DFT results

A Ga atom (neighbours O at 1.83, 1.84 and 1.86 Å; nearest metal In at 2.94 Å; 1.67 Å from the defect) with the most spin in its sphere at an O vacancy (charge +1; the missing O was bonded to 2 In, 1 Ga and 1 Zn; nearest metals Ga at 1.7 Å, Zn at 2.0 Å, In at 2.5 Å, In at 2.9 Å and Ga at 3.2 Å) in reduced-density amorphous InGaZnO4 (ρ = 5.53 g cm⁻³) was studied in r2SCAN (remark: a learned potential made the glass; this form is never the stable one in HSE06), where its s-orbital spin population in the atom's PAW sphere equals 0.071 electrons, its p-orbital spin population in the atom's PAW sphere equals 0.081 electrons and its on-site d spin population (PAW sphere) equals 0.014 electrons. An H atom (of a hydroxyl; nearest O at 0.974 and 2.76 Å; its O has Ga at 1.94 Å (which has 4 O), Zn at 2.25 Å (4 O), In at 2.27 Å (5 O)) at interstitial H (charge -1; as a hydroxyl; nearest metals Ga at 2.5 Å, In at 2.8 Å, Zn at 2.8 Å, Zn at 3.2 Å and Ga at 3.3 Å) in amorphous oxide with a metal composition of In:Ga:Zn = 3:1:2 was studied in HSE06 on r²SCAN geometries (remark: such values missed their lab check, which had only other elements; a learned potential made the glass; it may ionize in a larger cell; metals trap two of the electrons, and in HSE06 such forms are almost never as stable as charge +1), where its C_Q (e²qQ/h) of ²H equals 0.280 MHz and its quadrupolar asymmetry parameter η_Q equals 0.03.